GaCrMgS4 (Imma, orthorhombic), neutral point defect Ga_Cr, 28-atom simulation cell, with respect to the elemental phases by r²SCAN+rVV10 -> formation energy 0.96 eV
Al3Cu2Pt3 (P4mm, tetragonal) by r2SCAN -> density of states within about 0.4 eV of the Fermi level 0.341 states/eV per atom